DFT results

Lu2Mn2O3Se2 in I4/mmm, tetragonal, on the lattice of Lu2Fe2O3Se2 by HSE06 => net magnetic moment 1.11 μB/atom
Co-Ni-Ag compound CoNi4Ag3 in Cmmm, orthorhombic by HISS => net magnetic moment 0.76 μB/atom